Within HSE06, an O vacancy (charge +1; the missing O was bonded to 1 In, 2 Ga and 1 Zn; nearest metals Ga at 2.0 Å, In at 2.4 Å, Ga at 2.5 Å, Ga at 2.8 Å and Zn at 2.9 Å) in non-crystalline InGaZnO4 (remark: not checked against measurements; a learned potential made the glass; it may ionize in a larger cell) is found to have an E(q) − [E(q+1) + E(q−1)]/2 (positive means charge state q is never stable) of 0.59 eV.